First-principles data

ωB97M-V//ωB97X-D3(BJ) predicts that the gas-phase dissociative electron attachment e⁻ + Ir(iPr-amd)(CO) → Ir(CO)⁻ + iPr-amd (iPr-amd: N,N'-diisopropylacetamidinato) (remark: not checked against measurements) has a thermochemical threshold energy at 0 K of 2.71 eV.
PBE0-D3(BJ)//ωB97X-D3(BJ) gives the gas-phase dissociative electron attachment e⁻ + BiF2 → BiF + F⁻ (remark: not checked against measurements) a thermochemical threshold energy at 0 K of 0.49 eV.
ωB97M-V//ωB97X-D3(BJ) predicts that the gas-phase dissociative ionization e⁻ + Sn(OH)(OiPr) → Sn(OH) + OiPr⁺ (rearranged) + 2 e⁻ (remark: not checked against measurements) has a thermochemical threshold energy at 0 K of 9.12 eV.
r²SCAN-D4//ωB97X-D3(BJ) predicts that the gas-phase ion-pair process e⁻ + SiCl2(OH) → SiCl2⁺ + OH⁻ + e⁻ (remark: not checked against measurements) has a thermochemical threshold energy at 0 K of 11.46 eV.
B2GP-PLYP-D3(BJ)//ωB97X-D3(BJ) gives the gas-phase dissociative electron attachment e⁻ + HfCl3(OCH2CF3) → HfCl3⁻ + OCH2CF3 (remark: not checked against measurements) a thermochemical threshold energy at 0 K of 4.17 eV.
B2GP-PLYP-D3(BJ)//ωB97X-D3(BJ) gives the gas-phase EI fragmentation ScCl3(C2H4) + e⁻ → [ScCl2(C2H4)]⁺ + Cl + 2e⁻ (remark: not checked against measurements) a thermochemical threshold energy at 0 K of 11.67 eV.
r²SCAN-D4//ωB97X-D3(BJ) gives the gas-phase dissociative electron attachment e⁻ + MoF4Cl → MoF4 + Cl⁻ (remark: not checked against measurements) a thermochemical threshold energy at 0 K of -0.56 eV.
ωB97M-V//ωB97X-D3(BJ) gives gas-phase dissociative attachment (e + CF3CF=CHF → H + CF3CFCF⁻) (parent molecule: (Z)-1,2,3,3,3-pentafluoropropene) (remark: not checked against measurements) a thermochemical threshold energy at 0 K of 2.13 eV.
r²SCAN-D4//ωB97X-D3(BJ) predicts that the gas-phase dissociative electron attachment e⁻ + MoCl(PMe3) → MoCl⁻ + PMe3 (remark: not checked against measurements; a ground state's spin is unsure) has a thermochemical threshold energy at 0 K of 0.53 eV.
CCSD(T)//ωB97X-D3(BJ) gives the gas-phase electron-impact dissociative ionization AsCl + e⁻ → Cl⁺ + As + 2e⁻ (remark: not checked against measurements) a thermochemical threshold energy at 0 K of 15.88 eV.
B2GP-PLYP-D3(BJ)//ωB97X-D3(BJ) gives the gas-phase dissociative electron attachment e⁻ + SbH2F → SbH2⁻ + F (remark: not checked against measurements) a thermochemical threshold energy at 0 K of 3.05 eV.
B2GP-PLYP-D3(BJ)//ωB97X-D3(BJ) predicts that the gas-phase dissociative ionization e⁻ + MoMe(CO)3 → Mo(CO)3 + CH3⁺ + 2 e⁻ (remark: not checked against measurements) has a thermochemical threshold energy at 0 K of 11.30 eV.
B2GP-PLYP-D3(BJ)//ωB97X-D3(BJ) predicts that the gas-phase dissociative electron attachment e⁻ + MoO2Cl(OMe) → MoO2(OMe) + Cl⁻ (remark: not checked against measurements) has a thermochemical threshold energy at 0 K of 0.93 eV.
CCSD(T)//ωB97X-D3(BJ) predicts that the loss of Cl⁻ from SiHFClBr on gas-phase electron attachment to leave neutral SiHFBr (remark: not checked against measurements) has a thermochemical threshold energy at 0 K of 1.30 eV.
ωB97M-V//ωB97X-D3(BJ) gives the gas-phase dissociative electron attachment e⁻ + InCl3(NHMe2) → InCl2(NHMe2)⁻ + Cl (remark: not checked against measurements) a thermochemical threshold energy at 0 K of 1.42 eV.
PBE0-D3(BJ)//ωB97X-D3(BJ) predicts that the Si(GeH3)Cl2⁻ + Cl dissociation channel of electron attachment to an isolated Si(GeH3)Cl3 molecule (remark: not checked against measurements) has a thermochemical threshold energy at 0 K of 2.06 eV.
CCSD(T)//ωB97X-D3(BJ) gives the gas-phase dissociative ionization e⁻ + BH2(NHtBu) → BH2 + NHtBu⁺ (rearranged) + 2 e⁻ (remark: not checked against measurements) a thermochemical threshold energy at 0 K of 10.88 eV.
PBE0-D3(BJ)//ωB97X-D3(BJ) predicts that the gas-phase ion-pair formation e⁻ + Ru(CO)(N2) → Ru(CO)⁻ + N2⁺ + e⁻ (remark: not checked against measurements) has a thermochemical threshold energy at 0 K of 15.66 eV.
PBE0-D3(BJ)//ωB97X-D3(BJ) gives the gas-phase dissociative electron attachment e⁻ + SiMe3(iPr) → SiMe2(iPr) + CH3⁻ (remark: not checked against measurements) a thermochemical threshold energy at 0 K of 3.86 eV.
B2GP-PLYP-D3(BJ)//ωB97X-D3(BJ) predicts that the gas-phase dissociative ionization e⁻ + CHCl → CH⁺ + Cl + 2 e⁻ (remark: this method's mean absolute error is over its lab check's limit; a ground state's spin is unsure) has a thermochemical threshold energy at 0 K of 14.70 eV.
r²SCAN-D4//ωB97X-D3(BJ) gives the gas-phase dissociative electron attachment e⁻ + 1-C4H8 → CH3CH2CHCH + H⁻ (parent molecule: 1-butene) (remark: not checked against measurements) a thermochemical threshold energy at 0 K of 3.81 eV.
B2GP-PLYP-D3(BJ)//ωB97X-D3(BJ) predicts that the gas-phase dissociative electron attachment e⁻ + TaF2Cl2 → TaFCl2 + F⁻ (remark: not checked against measurements; a ground state's spin is unsure) has a thermochemical threshold energy at 0 K of 2.49 eV.
B2GP-PLYP-D3(BJ)//ωB97X-D3(BJ) predicts that the gas-phase dissociative ionization e⁻ + SiHF2I → SiHFI + F⁺ + 2 e⁻ (remark: not checked against measurements) has a thermochemical threshold energy at 0 K of 23.97 eV.
PBE0-D3(BJ)//ωB97X-D3(BJ) gives the electron-impact fragmentation of CHF=CH gas into the cation C2H2⁺ and the atomic anion F⁻ (parent molecule: 2-fluorovinyl radical) (remark: not checked against measurements) a thermochemical threshold energy at 0 K of 10.12 eV.